Computed values

Q: What does r2SCAN+U give for KMnMo2O8 in P-1, no. 2?
A: The number of 2p electrons per oxygen atom in filled states is 4.8 and the occupied O 2p band centre relative to the VBM is -2.83 eV.

Task: estimate the r2SCAN+rVV10 result for MgMnSe2 in Pna21.
Answer: Mn quadrupolar coupling magnitude 0.534 MHz and frequency of the uppermost Mn NQR line 0.158 MHz

Task: estimate the r2SCAN meta-GGA result for Sc2Ir5ZnSi2 in P4/mbm, no. 127.
Answer: CIELAB lightness 79, CIELAB red-green coordinate a* 0.00, b* (CIELAB color) 8 and chroma in the CIE L*a*b* colour space 8

Q: What does r2SCAN+rVV10 give for Tl5AcTe4 in C2/m, no. 12?
A: The formation energy from the elements is -0.70 eV atom⁻¹.

Q: What does r2SCAN meta-GGA give for Sc2HfZn8 in C2/m?
A: The plasma energy ħω_p is 3.75 eV, the root mean square (RMS) electron velocity on the Fermi surface is 4.49 ×10⁵ m/s, the ρ0 × λ is 16.9 ×10⁻¹⁶ Ω m², the smallest intraband plasma frequency is 3.01 eV, the plasma frequency along the direction where it is highest is 4.32 eV and the ρ0λ along the best axis is 13.4 ×10⁻¹⁶ Ω m².

Q: What does r2SCAN meta-GGA give for the 99Ru Mössbauer parameters of CrRu6Ir2 in C2/m, no. 12?
A: The average Mössbauer isomer shift (IS) referenced to ruthenium metal is 0.00 mm/s.

Task: estimate the r2SCAN+rVV10 shifted to the HSE06 gap result for RbKAs3 in Fmmm, no. 69.
Answer: n (E ∥ a, λ = 589 nm) 1.40, refractive index along the b axis at 589 nm 1.92 and refractive index along the c axis at 589 nm 0.16

Q: What does r2SCAN+rVV10 give for Ag3Te2 in P-421m, no. 113?
A: The mean Bader charge on silver atoms is 0.15 e and the mean Bader charge on tellurium atoms is -0.23 e.

Task: estimate the r2SCAN meta-GGA result for Mg3HgO4 in Pmn21, no. 31.
Answer: K0 117 GPa

Q: What does r2SCAN+rVV10 shifted to the HSE06 gap give for PmCuPBr in R-3m (remark: 4f levels left out)?
A: The computed offset of the absorption onset above the band gap is 0.55 eV, the direct optical absorption onset E_onset at 10 μm⁻¹ is 2.46 eV, the linear absorption coefficient (direct transitions, 589 nm) is 8.2 per μm and the ideal solar conversion efficiency of a 0.5 micron thick PV cell without phonon-assisted absorption is 16.8 %.

Q: What does r2SCAN meta-GGA give for Sc4Sn2N in I4/mmm, no. 139?
A: The closest Sc–N contact distance is 2.19 Å and the closest Sc–Sn contact distance is 3.01 Å.

Task: estimate the r2SCAN+U result for Na2LiPuCl6 in R3, no. 146.
Answer: closest Li–Cl contact distance 2.57 Å, closest Pu–Cl contact distance 2.71 Å and closest Na–Cl contact distance 2.74 Å

Q: What does r2SCAN meta-GGA give for Ba3Al2Si4 in C2/m?
A: The number of 5p electrons per barium atom in filled states is 5.9, the centroid of the occupied Ba 5p PDOS (EF = 0) is -13.85 eV, the number of 3p electrons per aluminum atom in filled states is 2.2, the centroid of the occupied Al 3p PDOS (EF = 0) is -3.95 eV, the number of 3p electrons per silicon atom in filled states is 3.5 and the centroid of the occupied Si 3p PDOS (EF = 0) is -2.42 eV.

Task: estimate the r2SCAN meta-GGA result for InPO4·2H2O in P21/c, no. 14.
Answer: electric field gradient Vzz at In -2.66 ×10²¹ V/m², asymmetry parameter η of the In EFG tensor 0.66, In quadrupolar coupling magnitude 49.7 MHz, frequency of the uppermost In NQR line 7.99 MHz, electric field gradient Vzz at P -0.189 ×10²¹ V/m² and asymmetry parameter η of the P EFG tensor 0.89

Task: estimate the r2SCAN+rVV10 result for Tl6MgCl8 in Fm-3m, no. 225.
Answer: CBM effective mass 0.34 m_e

Q: What does r2SCAN meta-GGA give for TaAlSi in Fdd2, no. 43?
A: The closest Al–Si contact distance is 2.61 Å and the closest Ta–Si contact distance is 2.63 Å.

Q: What does r2SCAN+rVV10 give for Tb6FeBi2 in P-62m, no. 189?
A: The shear modulus of elasticity is 31.0 GPa, the Young's modulus is 79.3 GPa, the Poisson's ratio is 0.28, the calculated density is 9.45 g/cc, the B is 59.2 GPa and the elastic anisotropy (universal index) is 0.54.

Task: estimate the r2SCAN meta-GGA result for CaTaNbO6 in P-31c, no. 163.
Answer: CBM effective mass 5.50 m_e

Task: estimate the r2SCAN meta-GGA result for Pt9Al2Sb in P4/mmm, no. 123.
Answer: mean Bader charge on platinum atoms -0.60 e, mean Bader charge on aluminum atoms 2.16 e and mean Bader charge on antimony atoms 1.07 e

Q: What does r2SCAN meta-GGA give for CaYRu2Si2 in P4mm, no. 99?
A: The electric field gradient Vzz at Ca is -1.59 ×10²¹ V/m², the asymmetry parameter η of the Ca EFG tensor is 0.00, the Ca quadrupolar coupling magnitude is 1.57 MHz, the frequency of the uppermost Ca NQR line is 0.336 MHz, the electric field gradient Vzz at Y is -2.02 ×10²¹ V/m² and the asymmetry parameter η of the Y EFG tensor is 0.00.

Task: estimate the r2SCAN meta-GGA result for Ti3Ni2Pd3 in Immm, no. 71.
Answer: plasma energy ħω_p 2.79 eV, root mean square (RMS) electron velocity on the Fermi surface 2.39 ×10⁵ m/s, ρ0 × λ 17.4 ×10⁻¹⁶ Ω m², smallest intraband plasma frequency 2.54 eV, plasma frequency along the direction where it is highest 3.03 eV and ρ0λ along the best axis 13.9 ×10⁻¹⁶ Ω m²

Task: estimate the r2SCAN meta-GGA result for Mg3InGaO6 in R3m, no. 160.
Answer: B/G 2.55, longitudinal speed of sound 7.09 km/s, transverse sound velocity 3.60 km/s, vm 4.03 km/s, Debye temp. 528 K and κ_min 1.5 W m-1 K-1

Task: estimate the r2SCAN+U result for Mg2Fe7O12 in C2/c, no. 15.
Answer: closest Fe–O contact distance 1.88 Å and closest Mg–O contact distance 2.06 Å

Task: estimate the r2SCAN shifted to the HSE06 gap result for Cs2NaFeH6 in P-3m1, no. 164.
Answer: ordinary refractive index at 589 nm 1.69 and refractive index along the c axis at 589 nm 1.67

Q: What does r2SCAN meta-GGA give for Sr2AgAu3 in Cm, no. 8?
A: The number of 4d electrons per silver atom in filled states is 9.9, the centroid of the occupied Ag 4d PDOS (EF = 0) is -4.93 eV, the number of 5d electrons per gold atom in filled states is 9.8 and the centroid of the occupied Au 5d PDOS (EF = 0) is -4.47 eV.

Q: What does r2SCAN meta-GGA give for ZnSnAsP in I212121, no. 24?
A: The volume is 23.9 Å^3/atom.

Q: What does r2SCAN+U give for Fe23O25 in P-1?
A: The closest Fe–O contact distance is 2.01 Å.

Task: estimate the r2SCAN+U shifted to the HSE06 gap result for TiTaO4 in Pc, no. 7.
Answer: computed offset of the absorption onset above the band gap 0.23 eV, direct optical absorption onset E_onset at 10 μm⁻¹ 2.76 eV, linear absorption coefficient (direct transitions, 589 nm) 0.00 per μm and ideal solar conversion efficiency of a 0.5 micron thick PV cell without phonon-assisted absorption 11.2 %

Q: What does r2SCAN+rVV10 give for BaAuAs2 in Cmcm, no. 63?
A: The 11 component of the elastic stiffness tensor in Voigt notation is 95.5 GPa, the 12 component of the elastic stiffness tensor in Voigt notation is 49.8 GPa, the 13 component of the elastic stiffness tensor in Voigt notation is 53.8 GPa, the 22 component of the elastic stiffness tensor in Voigt notation is 113 GPa, the 23 component of the elastic stiffness tensor in Voigt notation is 41.4 GPa and the 33 component of the elastic stiffness tensor in Voigt notation is 116 GPa.

Task: estimate the r2SCAN+rVV10 result for PaBrCl4 in Pnnm, no. 58.
Answer: effective electron mass in the c direction 34 m_e

Q: What does r2SCAN+rVV10 give for Y8RhGe3Te4 in R-3m, no. 166?
A: The worst-axis ρ0λ is 40.9 ×10⁻¹⁶ Ω m².

Q: What does HSE06 hybrid DFT give for Co(O2)F2 in P2/c?
A: The max abs(m) in Co atomic spheres is 2.66 μ_B and the max abs(m) in O atomic spheres is 0.56 μ_B.